DFT results

B migration along the fcc Ir Σ11 (113)[1-10] symmetric tilt GB / GGA-PBEsol (remark: the same calculation in r2SCAN missed its lab check) / energy of the segregated solute minus that at its most stable site in bulk Ir -1.25 eV
interfacial diffusion of Re along the Ti-terminated Ir(111)–TiN(111) coincidence boundary, matched at 16:13 surface cells, rotated by 13.9°, TiN strained by 0.8% and 0.8% / RPBE (remark: the same calculation in r2SCAN missed its lab check; an idealized interface; metastable, as the host can rebuild around the defect; not relaxed in its magnetic state) / energy of the segregated solute minus that at its most stable site in bulk Ir 0.16 eV
N diffusion along the coincidence interface of Ir(111) with N-terminated wurtzite AlN(000-1), matched at 4:3 surface cells, rotated by 30°, AlN strained by 1% and 1% / GGA-PBEsol (remark: the same calculation in r2SCAN missed its lab check; an idealized interface) / energy of the segregated solute minus that at its most stable site in bulk Ir -1.90 eV